Computed values

| Compound | Space group | Functional | Remark | Energy of mixing from SrCaGe and SrCaSi in the P4/nmm structure [meV/atom] |
|---|---|---|---|---|
| ordered SrCaSi₀.₅Ge₀.₅ | Imma | r2SCAN+D3(BJ) | doubtful: it includes the strain energy of another functional's geometry | 0.050 |